Simulation summary

We ran r²SCAN+rVV10 on the band of the symmetric C-H stretch of CH3 bonded to N (2 modes per cell) at the reacting site after the step O-H* + O-Hf(C5H5)(NMe2)2* → (O)2Hf(C5H5)(NMe2)* + HNMe2 (earlier: HfCp(NMe2)3 binds at O-H and loses NMe2 as HNMe2) on amorphous SiO2 slab bearing 4.1 OH per square nanometer of surface (A_cell = 1.5 nm²) (remark: one small patch, and a learned potential made the glass; the product may have lower forms) and found that its mean length of the stretching bonds is 1.100 Å and its Cartesian force constant between the bond's two atoms (along the bond) is 27.8 eV/Å².